First-principles data

Q: What does LAK on r2SCAN geometries give for a Zn atom (bonded to 4 O at 1.97 to 2.15 Å) in amorphous gallium-zinc oxide (1:5 Ga:Zn) (non-defective cell, melt-quench realization 5) (remark: such values missed their lab check; a learned potential made the glass)?
A: The quadrupole coupling C_Q of ⁶⁷Zn is 29.2 MHz.

Q: What does DFT (r2SCAN) give for a Zn atom (bonded to 5 O; to 4 O without the defect; 2.45 Å from the defect) at interstitial H (charge -1; as a hydroxyl; nearest metals Zn at 2.4 Å, Zn at 2.4 Å, Ga at 2.6 Å, In at 2.7 Å and Ga at 3.0 Å) in amorphous In-Ga-Zn-O (In:Ga:Zn = 1:3:6) (remark: such values missed their lab check; a learned potential made the glass; metals trap two of the electrons, and in HSE06 such forms are almost never as stable as charge +1; includes a lasting rearrangement of the glass)?
A: The quadrupole coupling C_Q of ⁶⁷Zn is 23.3 MHz and the field-gradient asymmetry η is 0.72.

Q: What does DFT (r2SCAN) give for a Zn atom (bonded to 4 O; 3.65 Å from the defect) at an O vacancy (charge +2; the missing O was bonded to 1 Ga and 2 Zn; nearest metals Ga at 1.9 Å, Zn at 2.6 Å, Zn at 3.0 Å, Ga at 3.0 Å and Zn at 3.6 Å) in amorphous gallium-zinc oxide (1:2 Ga:Zn) (remark: such values missed their lab check; a learned potential made the glass)?
A: The quadrupole coupling C_Q of ⁶⁷Zn is -17.6 MHz and the field-gradient asymmetry η is 0.36.

Task: estimate the HSE06 on r2SCAN geometries result for a Zn atom (with a share of the trapped electrons; neighbours O at 1.94, 1.95 and 2.07 Å; nearest metal Zn at 2.42 Å; 4.34 Å from the defect) at interstitial H (charge -1; as a hydroxyl; nearest metals Zn at 2.4 Å, Zn at 2.4 Å, In at 2.6 Å, Zn at 2.7 Å and In at 2.9 Å) in amorphous indium-zinc oxide (1:5 In:Zn) (remark: such values missed their lab check; a learned potential made the glass; it may ionize in a larger cell; metals trap two of the electrons, and in HSE06 such forms are almost never as stable as charge +1).
Answer: quadrupole coupling C_Q of ⁶⁷Zn -22.5 MHz and field-gradient asymmetry η 0.38

Q: What does LAK on r2SCAN geometries give for a Zn atom (neighbours O at 1.94, 2.02 and 2.10 Å; H at 1.63 Å; nearest metal Ga at 2.86 Å; 1.63 Å from the defect) at an O vacancy holding two H (charge +2; as one H on metal and a hydroxyl; the missing O was bonded to 2 Ga and 2 Zn; nearest metals Ga at 1.9 Å, Zn at 1.9 Å, Ga at 2.4 Å, Zn at 2.5 Å and Zn at 3.3 Å) in amorphous gallium-zinc oxide (2:1 Ga:Zn) (remark: such values missed their lab check; a learned potential made the glass)?
A: The quadrupole coupling C_Q of ⁶⁷Zn is 25.4 MHz and the field-gradient asymmetry η is 0.35.

Task: estimate the LAK on r2SCAN geometries result for a Zn atom (bonded to 5 O; 2.75 Å from the defect) at interstitial H (charge +1; as a hydroxyl; nearest metals Ga at 2.6 Å, Ga at 2.6 Å, In at 2.7 Å, Zn at 2.8 Å and Ga at 2.8 Å) in amorphous In-Ga-Zn-O (In:Ga:Zn = 2:3:1) (remark: such values missed their lab check; a learned potential made the glass; includes a lasting rearrangement of the glass).
Answer: quadrupole coupling C_Q of ⁶⁷Zn -15.7 MHz

Task: estimate the LAK on r2SCAN geometries result for a Zn atom (bonded to 4 O; 3.91 Å from the defect) at interstitial H (charge -1; as H on metal; nearest metals In at 1.8 Å, In at 2.2 Å, Zn at 2.4 Å, Ga at 3.1 Å and Ga at 3.3 Å) in InGaZnO4 with an amorphous structure (remark: such values missed their lab check; a learned potential made the glass; usually not the lowest form at this charge; includes a lasting rearrangement of the glass).
Answer: quadrupole coupling C_Q of ⁶⁷Zn 25.4 MHz

Q: What does HSE06 on r2SCAN geometries give for a Zn atom (bonded to 4 O; 3.50 Å from the defect) at an O vacancy holding one H (charge -1; as H on metal; the missing O was bonded to 2 In and 1 Ga; nearest metals In at 1.9 Å, Ga at 1.9 Å, In at 2.4 Å, Zn at 2.6 Å and Zn at 3.3 Å) in amorphous In-Ga-Zn oxide (In:Ga:Zn = 2:1:3) (remark: such values missed their lab check; a learned potential made the glass; it may ionize in a larger cell; metals trap two of the electrons, and in HSE06 such forms are almost never as stable as charge +1; the sign means little, as η is near 1)?
A: The quadrupole coupling C_Q of ⁶⁷Zn is -23.3 MHz.

Task: estimate the HSE06 on r2SCAN geometries result for a Zn atom (neighbours O at 1.99, 2.07, 2.11 and 2.49 Å; H at 1.72 Å; nearest metal Ga at 2.93 Å; 1.72 Å from the defect) at an O vacancy holding two H (charge +2; as one H on metal and a hydroxyl; the missing O was bonded to 1 In, 1 Ga and 1 Zn; nearest metals Ga at 2.1 Å, Zn at 2.2 Å, In at 2.7 Å, Ga at 2.8 Å and Zn at 3.1 Å) in amorphous In-Ga-Zn oxide (In:Ga:Zn = 1:4:1) (remark: such values missed their lab check; a learned potential made the glass).
Answer: quadrupole coupling C_Q of ⁶⁷Zn 21.4 MHz and field-gradient asymmetry η 0.79

Q: What does HSE06 on r2SCAN geometries give for a Zn atom (bonded to 4 O; 3.97 Å from the defect) at interstitial H (charge -1; as a hydroxyl; nearest metals Zn at 2.5 Å, Ga at 2.5 Å, Zn at 2.6 Å, Ga at 2.7 Å and Zn at 2.8 Å) in amorphous In-Ga-Zn-O (In:Ga:Zn = 1:1:2) (remark: such values missed their lab check; a learned potential made the glass; metals trap two of the electrons, and in HSE06 such forms are almost never as stable as charge +1; includes a lasting rearrangement of the glass)?
A: The quadrupole coupling C_Q of ⁶⁷Zn is 13.1 MHz.

Task: estimate the DFT (r2SCAN) result for a Zn atom (bonded to 5 O; 3.71 Å from the defect) at interstitial H (charge +1; as a hydroxyl; nearest metals Zn at 2.3 Å, Zn at 2.5 Å, In at 2.7 Å, In at 2.7 Å and In at 2.7 Å) in amorphous In-Zn oxide (In:Zn = 1:2) (remark: such values missed their lab check; a learned potential made the glass).
Answer: quadrupole coupling C_Q of ⁶⁷Zn -15.5 MHz and field-gradient asymmetry η 0.04

Q: What does r2SCAN with semicore states give for a Zn atom (bonded to 4 O at 1.90 to 2.09 Å) in amorphous Ga-Zn oxide (Ga:Zn = 1:1) (defect-free, quenched sample 6) (remark: such values missed their lab check; a learned potential made the glass)?
A: The quadrupole coupling C_Q of ⁶⁷Zn is 19.2 MHz.

Task: estimate the LAK on r2SCAN geometries result for a Zn atom (bonded to 4 O at 1.91 to 2.09 Å) in amorphous In-Ga-Zn-O (In:Ga:Zn = 1:1:4) (non-defective cell, melt-quench realization 5) (remark: such values missed their lab check; a learned potential made the glass).
Answer: quadrupole coupling C_Q of ⁶⁷Zn 47.5 MHz

Q: What does LAK on r2SCAN geometries give for a Zn atom (bonded to 5 O; 3.68 Å from the defect) at an O vacancy holding one H (charge +1; as H on metal; the missing O was bonded to 2 In, 1 Ga and 1 Zn; nearest metals In at 2.0 Å, Zn at 2.1 Å, In at 2.4 Å, Ga at 3.0 Å and Ga at 3.3 Å) in amorphous In-Ga-Zn-O (In:Ga:Zn = 1:3:2) (remark: such values missed their lab check; a learned potential made the glass)?
A: The quadrupole coupling C_Q of ⁶⁷Zn is 27.6 MHz.

Task: estimate the LAK on r2SCAN geometries result for a Zn atom (bonded to 4 O and 1 H; to 4 O without the defect; 2.23 Å from the defect) at interstitial H (charge -1; as H on metal; nearest metals Zn at 1.7 Å, In at 1.9 Å, Zn at 2.2 Å, Zn at 3.3 Å and In at 3.5 Å) in amorphous In-Ga-Zn-O (In:Ga:Zn = 5:1:6) (remark: such values missed their lab check; a learned potential made the glass; usually not the lowest form at this charge).
Answer: quadrupole coupling C_Q of ⁶⁷Zn 30.0 MHz

Q: What does r2SCAN with semicore states give for a Zn atom (bonded to 5 O at 2.00 to 2.17 Å) in amorphous In-Ga-Zn oxide (In:Ga:Zn = 5:1:3) (defect-free, quenched sample 5) (remark: such values missed their lab check; a learned potential made the glass)?
A: The quadrupole coupling C_Q of ⁶⁷Zn is -21.5 MHz.